formula & symmetry & case & measured & functional & calculated minimum direct band gap [eV] \\
\hline
Na2SiO3 & Cmc21 & -1% biaxial strain in the (010) plane & - & r2SCAN+D4 & 4.909 \\
wurtzite zinc oxide & - & ε = +1.5% along [11-20], all other strain components zero & unstrained ZnO (P63mc): band gap 3.35 eV (300 K) & HSE06@PBE & 2.534 \\
ordered Hf$_{0.5}$Zr$_{0.5}$O$_{2}$ & P2$_{1}$/c & - & - & HSE06@PBE & 5.757 \\
ordered SnS$_{0.25}$Se$_{1.75}$ & - & nanosheet & - & GGA-PBEsol & 0.828 \\
MoSSe & P-6m2 & (0001) in-plane biaxial strain of +1.5% & - & B3LYP & 1.538 \\
In$_{3}$GaSe$_{3}$S & P3m1 & 2 GPa & - & PBE+D3(BJ) & 0.469 \\
Pb$_{2}$TiSnO$_{6}$ & P4/mmm & - & - & MS2 & 2.122 \\
ordered AlP$_{0.75}$Sb$_{0.25}$ & R3m & [0001] axis strained uniaxially by -2% & - & GGA-PBE & 0.614 \\